Simulation summary

r2SCAN+rVV10 gives a neutral missing carbon atom in Sc4CNO2 [I4/mmm] (40 atoms/cell) a density of states within about 0.4 eV of the Fermi level of 0.217 states/eV per atom.
r²SCAN gives a neutral missing oxygen atom (site 8 of 8) in NbV3O8 [Pm] (24 atoms/cell) a density of states within about 0.4 eV of the Fermi level of 0.207 states/eV per atom, a spin polarisation near the Fermi level of 91.53 %, a net spin moment of the cell of 8 μB and a largest spin moment on one atom of 1.534 μB.
HISS gives a strontium-on-yttrium substitution in CaYIr4 [F-43m] (site fraction 1/4) a density of states within about 0.4 eV of the Fermi level of 0.542 states/eV per atom.
HSE gives a neutral copper-on-cobalt antisite (next to 2 Ag, 4 Co and 6 Cu) in Co3Ag2Cu3 [Cm] (24 atoms/cell) (remark: doubtful: the cells may be in different spin or electronic states, so their differences needn't come from the stated change) a density of states within about 0.4 eV of the Fermi level of 0.256 states/eV per atom, a spin polarisation near the Fermi level of -18.06 %, a net spin moment of the cell of 15.54 μB and a largest spin moment on one atom of 2.078 μB.
GGA-PBEsol gives a neutral indium self-interstitial in Ca2CoIn8 [P4/mmm] (33 atoms/cell) a density of states within about 0.4 eV of the Fermi level of 0.488 states/eV per atom.
HSE predicts that Sc3AuIn2 [P4/mmm] has a density of states within about 0.4 eV of the Fermi level of 0.589 states/eV per atom.
r²SCAN gives a copper-on-rhodium substitution in TiRh3 [Pm-3m] (doped with 16.7% copper) a density of states within about 0.4 eV of the Fermi level of 0.793 states/eV per atom.
MS1 gives La2AsSe [I41/amd] a density of states within about 0.4 eV of the Fermi level of 0.402 states/eV per atom.
HSE gives a mercury-on-aluminum substitution in fluorite-type platinum dialuminide (site fraction 1/16) a density of states within about 0.4 eV of the Fermi level of 0.329 states/eV per atom.
r²SCAN gives AuBe5-type UPt5 (remark: doubtful: the cell isn't fully relaxed) a density of states within about 0.4 eV of the Fermi level of 1.325 states/eV per atom, a spin polarisation near the Fermi level of 70.52 % and a largest spin moment on one atom of 1.363 μB.
HSE predicts that an indium-on-scandium substitution (8-fold site) in Sc5Si3 [P63/mcm] (site fraction 1/30) has a density of states within about 0.4 eV of the Fermi level of 0.429 states/eV per atom.
GGA-PBEsol gives Pd substituting for Pt in Sc3Pt2Au [P4/mmm] (1 in 8) a density of states within about 0.4 eV of the Fermi level of 0.677 states/eV per atom.
HSE predicts that a magnesium-on-calcium substitution in CaScS2 [R-3m] (site fraction 1/7) has a density of states within about 0.4 eV of the Fermi level of 0.343 states/eV per atom.
r2SCAN+SOC predicts that Ru substituting for Al (site 1 of 3) in TiAl2 [Cmmm] (6.25% Ru) has a density of states within about 0.4 eV of the Fermi level of 0.527 states/eV per atom.
r²SCAN predicts that a tin-on-magnesium substitution in Ba2MgPtO6 [Fm-3m] (site fraction 1/4) has a density of states within about 0.4 eV of the Fermi level of 0.588 states/eV per atom.
MS0 gives a neutral hydrogen interstitial in Sc2AgGa2 [P4/mbm] (30 atoms/cell) a density of states within about 0.4 eV of the Fermi level of 0.534 states/eV per atom.
GGA-PBEsol predicts that La substituting for Ba in Ba2PdCuAl6 [R-3m] (1 in 8) has a density of states within about 0.4 eV of the Fermi level of 0.349 states/eV per atom.
GGA-PBEsol gives Sc4SbTeS2 [P2/m] a density of states within about 0.4 eV of the Fermi level of 0.462 states/eV per atom, a shear modulus (Hill average) of 52.92 GPa, a Young's modulus (Hill average) of 132.2 GPa, a highest zone-centre vibration of the computed cell of 341.9 cm⁻¹, a Poisson's ratio (Hill average) of 0.250 and a longitudinal speed of sound in a polycrystal of 5.622 km/s.
GGA-PBEsol predicts that In substituting for Mg (site 3 of 3) in Mg5Pd4Sn [P4/mmm] (1 in 20) has a density of states within about 0.4 eV of the Fermi level of 0.330 states/eV per atom.
GGA-PBEsol predicts that MgYSc2Zn4 [R-3m] has a density of states within about 0.4 eV of the Fermi level of 0.658 states/eV per atom, a shear modulus (Hill average) of 34.12 GPa, a Young's modulus (Hill average) of 88.36 GPa, an elastic constant C11 of 128.2 GPa, an elastic constant C12 of 37.63 GPa and an elastic constant C13 of 52.21 GPa.
r2SCAN+rVV10 predicts that a chlorine-on-phosphorus substitution (6-fold site) in TiCo6P4 [P-6m2] (site fraction 1/12) has a density of states within about 0.4 eV of the Fermi level of 0.806 states/eV per atom.
MGGAC gives Pt5SSe4Te5 [P3m1] a density of states within about 0.4 eV of the Fermi level of 0.321 states/eV per atom.
HSE predicts that BaIrIn4 [Pmma] has a density of states within about 0.4 eV of the Fermi level of 0.301 states/eV per atom.
r²SCAN gives a palladium-on-iridium substitution in Y3Ir2RhZn3 [P-62m] (doped with 8.33% palladium) a density of states within about 0.4 eV of the Fermi level of 0.472 states/eV per atom.
HISS predicts that V4CrMn3 [P4/mmm] (remark: doubtful: the average over energy may be far from the value at the Fermi level itself, and can even change the other way) has a density of states within about 0.4 eV of the Fermi level of 0.325 states/eV per atom.
MS1 predicts that a neutral missing selenium atom (3-fold site) in Sb10Se3 [R-3m] (52 atoms/cell) has a density of states within about 0.4 eV of the Fermi level of 0.236 states/eV per atom.
HSE predicts that a neutral zirconium-on-palladium antisite (next to 8 Pd and 4 Zr) in ZrPd6Bi [P4/mmm] (32 atoms/cell) has a density of states within about 0.4 eV of the Fermi level of 0.434 states/eV per atom.
rev-vdW-DF2 predicts that SiSbTe3 [Cm] has a density of states within about 0.4 eV of the Fermi level of 0.440 states/eV per atom.
SG4 gives a neutral sulfur self-interstitial in Pt3SeS3Te2 [P3m1] (36 atoms/cell) a density of states within about 0.4 eV of the Fermi level of 0.330 states/eV per atom.
r2SCAN+SOC predicts that a neutral Pt-on-Si antisite (4-fold site) in Sr2Pt4Si3 [C2] (36-atom cell) (remark: doubtful: the cells may differ in a second way, such as a distortion that only some of them made, so their differences needn't come from the stated change) has a density of states within about 0.4 eV of the Fermi level of 0.426 states/eV per atom.
r2SCAN+SOC predicts that SrTi4O8 [R-3m] has a density of states within about 0.4 eV of the Fermi level of 0.586 states/eV per atom.
DFT-LDA predicts that Zr substituting for Ti (site 2 of 2) in Ti8GaC4 [I4/m] (4.17% Zr) has a density of states within about 0.4 eV of the Fermi level of 0.630 states/eV per atom.